First-principles data

Formula & Space group & Case & Theory & Average bond length at the dopant site (4 nearest neighbors) [Å] & Volumetric strain based on volume per atom [%] \\
\hline
ordered Mg0.4Cd0.4Hg0.2Te & R3m & antimony substitutional on cadmium (SbCd) (site 1 of 2), with 25% antimony & PBEsol & 3.066 & 0.035 \\
Ga2AlN2P & Cm & tin substitutional on phosphorus (SnP) (site 1 of 2), 1 out of 6 & PBE & 2.572 & 9.582 \\